Calculated properties

PBEsol+DMFT gives the (11-20) surface of RbCoBiCl6 (P312) (10.0 Å film) a largest lasting moment of a d shell in the paramagnet of 2.941 μB and a largest instantaneous moment of a d shell of 2.953 μB.